Task: estimate the r2SCAN+rVV10 result for a surface Rh atom (bonded to 9 Rh, and to C of the adsorbate; 0.2 Å above the adsorbate-free surface's top heavy atom; one of 2 alike) beside the adsorbed product of the step ZnEt* → Zn* + Et* (earlier: ZnEt2 dissociates at its bond to Et) on clean Rh(111) (coverage 1.01 per nm²) (remark: the product may have lower forms).
Answer: shortest bond length Rh-Rh 2.67 Å, longest bond length Rh-Rh 2.76 Å and bond length Rh-C (to the adsorbate) 2.08 Å